| Crystal | Case | Theory | Remark | Result |
|---|---|---|---|---|
| noncrystalline SiO2 surface with 4.1 OH per 100 Å² | etch step (*O)3SiF + CF4(g) → (*O)2SiF2 + *OCF3 (CF4 breaking the Si-O back bond), Si site with initial bond lengths Si-F 1.58 Å and Si-O 1.60, 1.61, 1.63 Å, breaking the 1.63 Å bond, 1.45 nm² cell | HSE06-D3(BJ)//r²SCAN+rVV10 with a ωB97M-V cluster correction | not checked against measurements; one patch of a glass that a learned potential made; one site of one small amorphous model; the reference surface relaxed to a lower form; the surface is metastable, as it has a lower form | adsorption energy before reaction (negative if bound) -0.27 eV; reaction energy (from the separated reactants to the product) -1.38 eV |
| Si(110) surface with each topmost Si atom bonded to one H atom | etch step (*Si)(*SiH)2SiH + I(g) → (*Si)(*SiH)2Si• + HI(g) (I• taking H), supercell cross-section 1.25 nm² | rev-vdW-DF2//r²SCAN+rVV10 | not checked against measurements; without the halogen atom's spin-orbit coupling | adsorption energy before reaction (negative if bound) -0.61 eV; reaction energy (from the separated reactants to the separated products) 0.02 eV |
| clean (110) face of GaAs | reaction CCl4(g) → CCl3* + Cl* (dissociative adsorption; CCl3 goes to the As atom and Cl to the Ga atom) at two top atoms that face each other across a trough (bare Ga and bare As), periodic surface cell, 1.35 nm² | RPBE//r²SCAN+rVV10 | not checked against measurements | adsorption energy before reaction (negative if bound) 0.29 eV; reaction energy (from the separated reactants to the product) -0.28 eV |
| Ge(100)-(2×1):Br with one Br per dimer atom | etch step (*Ge)2(*GeBr)GeBr + H2O(g) → (*Ge)2GeBr(OH) + *GeHBr (H2O breaking the Ge-Ge dimer bond), supercell cross-section 1.28 nm² | HSE06-D3(BJ)//r²SCAN+rVV10 | not checked against measurements | adsorption energy before reaction (negative if bound) -0.43 eV; reaction energy (from the separated reactants to the product) 1.14 eV; reaction energy (from the separated reactants to the product, at the best site found) 0.85 eV |
| (110)-oriented RuO2 with a clean surface | etch step CH3F(g) → CH3 (on 1 Ru) + F (on 1 Ru) (CH3F breaking its C-F bond), 1.18 nm^2 surface supercell | rev-vdW-DF2//r²SCAN+rVV10 | not checked against measurements; its electronic state is in doubt; r2SCAN+rVV10's magnetism here may be an artefact | adsorption energy before reaction (negative if bound) -0.75 eV; reaction energy (from the separated reactants to the product) -0.74 eV |
| Cl-terminated Si0.5Ge0.5(100)-(2×1) surface with one Cl per dimer atom | etch step H(g) → H (on the site's own Si), with the surface's Si-Ge parted (the first reaction of H• near the Si-Ge back bond of (*Ge)(*GeCl)(*Si)SiCl), 1.22 nm^2 surface supercell | RPBE//r²SCAN+rVV10 | not checked against measurements; one random arrangement of the alloy | adsorption energy before reaction (negative if bound) 0.09 eV; reaction energy (from the separated reactants to the product) -1.01 eV |
| unmodified β-Mo2N(001) surface | etch step CF4(g) → CF3 (on 3 Mo) + F (on 1 Mo) (CF4 breaking its C-F bond), 1.44 nm^2 surface supercell | r²SCAN+rVV10 | not checked against measurements; r2SCAN+rVV10's magnetism here may be an artefact; the surface is metastable, as it has a lower form | adsorption energy before reaction (negative if bound) -0.29 eV; reaction energy (from the separated reactants to the product) -2.70 eV |
| H-covered InN(000-1) | reaction H(g) + H* → H2(g) (abstraction by a radical) at a surface N atom, H on three top atoms in four, 1.30 nm² cell | r²SCAN+rVV10 | not checked against measurements | adsorption energy before reaction (negative if bound) -0.18 eV; reaction energy (from the separated reactants to the separated products) 0.03 eV; reaction energy (from the separated reactants to the adsorbed products, before desorption) -0.04 eV; desorption energy of the gaseous product 0.07 eV |